DFT results

Ir2VTa (space group #123) was studied in r2SCAN + spin-orbit coupling, where its orbital moments (spins along c, V) equals -0.010 μB.
Within r2SCAN + spin-orbit coupling, Co6FeCr (space group #187) is found to have an orbital moments (spins along c, Cr) of -0.005 μB, an orbital moments (spins along c, Fe) of 0.065 μB and an orbital moments (spins along a, Fe) of 0.063 μB.
Within r2SCAN + spin-orbit coupling, CoRh6Ga (space group C2/m) is found to have an orbital moments (spins along [0.85 0 1], Co) of 0.091 μB.
Mn2Co2NiIrAl2 (space group P-4m2) was studied in r2SCAN + spin-orbit coupling, where its orbital moments (spins along c, Mn) equals 0.033 μB, its orbital moments (spins along c, Ir) equals -0.035 μB, its orbital moments (spins along a, Mn) equals 0.037 μB and its orbital moments (spins along a, Ir) equals -0.067 μB.
MnZn2MgS4 (space group #121) was studied in r2SCAN + spin-orbit coupling, where its orbital moments (spins along a, Mn) equals 0.005 μB and its orbital moments (spins along [0 1 0.56], Mn) equals 0.004 μB.
Cu4Pt7Fe (space group #12) was studied in r2SCAN + spin-orbit coupling, where its orbital moments (spins along b, Fe) equals 0.068 μB and its orbital moments (spins along [−0.93 0 1], Fe) equals 0.059 μB.
Within r2SCAN + spin-orbit coupling, CrMn6Co5 (space group Cmmm) is found to have an orbital moments (spins along c, Cr) of -0.008 μB and an orbital moments (spins along a, Cr) of -0.008 μB.
Within r2SCAN + spin-orbit coupling, GaCoFeMn (space group #47) is found to have an orbital moments (spins along a, Ga) of -0.002 μB.
Within r2SCAN + spin-orbit coupling, NbTiZr2 (space group #123) is found to have an orbital moments (spins along c, Ti) of -0.025 μB, an orbital moments (spins along c, Nb) of -0.033 μB and an orbital moments (spins along a, Ti) of -0.025 μB.
Within r2SCAN + spin-orbit coupling, VFeIrAl (space group F-43m) is found to have an orbital moments (spins along c, Fe) of 0.036 μB, an orbital moments (spins along c, Ir) of 0.022 μB, an orbital moments (spins along a, Fe) of 0.026 μB and an orbital moments (spins along a, Ir) of 0.010 μB.
Ta2VB6 (space group P6/mmm) was studied in r2SCAN + spin-orbit coupling, where its orbital moments (spins along c, V) equals 0.011 μB.
Pt9RhCr2 (space group #123) was studied in r2SCAN + spin-orbit coupling, where its orbital moments (spins along c, Rh) equals 0.051 μB, its orbital moments (spins along [110], Cr) equals 0.114 μB and its orbital moments (spins along [110], Rh) equals 0.044 μB.